DFT results

| Compound | Symmetry | Case | Theory | Result |
|---|---|---|---|---|
| WPt2 | Immm | (101) surface | PBEsol | work function 5.38 eV |
| cubic RuSn7Zr24O64 | #215 | - | r2SCAN | density 6.40 g/cm³; energy above competing phases 59 meV/atom; cohesive energy 6.79 eV/atom |
| La4Te3S3 | Pmc21 | interstitial H | r2SCAN+rVV10, against HSE06's band edges | defect's donor level, below the conduction-band bottom 0.33 eV; defect's acceptor level, above the valence-band top 0.41 eV; defect's deepest level, from the nearer band edge 0.33 eV; formation energy of interstitial H⁺ at the valence-band top 0.67 eV |
| NaGaO2 | R-3m | - | r2SCAN+rVV10 | shear modulus 87 GPa; Young's modulus 217 GPa |